Calculated properties

cupric oxide (CuO) (No. 15); hybrid DFT (HSE06); maximum local magnetic moment: 0.72 μ_B; magnetisation μ$_{0M}$: 0.00 T; magnetic energy difference ΔE = E$_{other}$ − E$_{FM}$ (lowest-energy other order): -43 meV per magnetic atom; vs experiment: CuO (monoclinic, C2/c): ordered moment = 0.6 μB (for Cu)
Al$_3$Ti$_5$Ba (No. 129); DFT (r2SCAN); maximum local magnetic moment: 0.78 μ_B; magnetisation μ$_{0M}$: 0.01 T; spin polarization ratio at the Fermi energy (absolute value): 2 %
BiRuTaO7 (Imma); r²SCAN+rVV10 (remark: the magnetic order is undecided); maximum local magnetic moment: 0.17 μ_B; magnetisation μ$_{0M}$: 0.03 T; spin polarization ratio at the Fermi energy (absolute value): 32 %; magnetic energy difference ΔE = E$_{other}$ − E$_{FM}$ (lowest-energy other order): 2 meV per magnetic atom
SrMnSiO5 (P63/mmc); r²SCAN+U; maximum local magnetic moment: 2.49 μ_B; magnetisation μ$_{0M}$: 0.00 T; magnetic energy difference ΔE = E$_{other}$ − E$_{FM}$ (lowest-energy other order): -63.2 meV per magnetic atom
Bi2Co2O5 (Pca21); r²SCAN+U+rVV10; maximum local magnetic moment: 2.45 μ_B; magnetisation μ$_{0M}$: 0.00 T; magnetic energy difference ΔE = E$_{other}$ − E$_{FM}$ (lowest-energy other order): -62 meV per magnetic atom
SnIrZr$_2$ (No. 225); DFT (r2SCAN) (remark: the magnetic order is undecided); maximum local magnetic moment: 0.49 μ_B; magnetisation μ$_{0M}$: 0.08 T; spin polarization ratio at the Fermi energy (absolute value): 15 %; magnetic energy difference ΔE = E$_{other}$ − E$_{FM}$ (lowest-energy other order): -2 meV per magnetic atom
Zn$_3$Ti$_2$Si (No. 25); DFT (r2SCAN); maximum local magnetic moment: 0.62 μ_B; magnetisation μ$_{0M}$: 0.00 T; spin polarization ratio at the Fermi energy (absolute value): 0.00 %
MnLaSr2GeF5 (P63mc); r²SCAN+U; maximum local magnetic moment: 3.96 μ_B; magnetisation μ$_{0M}$: 0.00 T; magnetic energy difference ΔE = E$_{other}$ − E$_{FM}$ (lowest-energy other order): -61 meV per magnetic atom
VCu$_2$O$_5$ (No. 58); r²SCAN+U; maximum local magnetic moment: 0.67 μ_B
rutile manganese(II) fluoride (No. 136); r²SCAN+U; maximum local magnetic moment: 4.26 μ_B; magnetisation μ$_{0M}$: 0.00 T; magnetic energy difference ΔE = E$_{other}$ − E$_{FM}$ (lowest-energy other order): -18 meV per magnetic atom; vs experiment: ordered moment = 5 μB (rutile, for Mn)
ZrNiF$_6$ (No. 148); r²SCAN+U; maximum local magnetic moment: 1.77 μ_B; magnetisation μ$_{0M}$: 0.00 T; magnetic energy difference ΔE = E$_{other}$ − E$_{FM}$ (lowest-energy other order): -1 meV per magnetic atom
VSb$_2$Se$_7$ (No. 2); r²SCAN+rVV10 (remark: the magnetic order is undecided); maximum local magnetic moment: 1.86 μ_B; magnetisation μ$_{0M}$: 0.09 T; magnetic energy difference ΔE = E$_{other}$ − E$_{FM}$ (lowest-energy other order): 0.0 meV per magnetic atom
CuSiO3 (Pbcm); r²SCAN+U (remark: the magnetic order is undecided); maximum local magnetic moment: 0.71 μ_B; magnetisation μ$_{0M}$: 0.00 T; magnetic energy difference ΔE = E$_{other}$ − E$_{FM}$ (lowest-energy other order): 0.0 meV per magnetic atom
2H-chromium disulfide; DFT (r2SCAN); maximum local magnetic moment: 1.62 μ_B; magnetisation μ$_{0M}$: 0.00 T; magnetic energy difference ΔE = E$_{other}$ − E$_{FM}$ (lowest-energy other order): -122 meV per magnetic atom
ThCo2 (Cmmm); DFT (r2SCAN); maximum local magnetic moment: 1.58 μ_B; magnetisation μ$_{0M}$: 0.00 T; spin polarization ratio at the Fermi energy (absolute value): 0.00 %; magnetic energy difference ΔE = E$_{other}$ − E$_{FM}$ (lowest-energy other order): -34.1 meV per magnetic atom
NbIn$_2$O$_3$ (No. 4); DFT (r2SCAN); maximum local magnetic moment: 0.25 μ_B; magnetisation μ$_{0M}$: 0.03 T; spin polarization ratio at the Fermi energy (absolute value): 30 %; magnetic energy difference ΔE = E$_{other}$ − E$_{FM}$ (lowest-energy other order): 9 meV per magnetic atom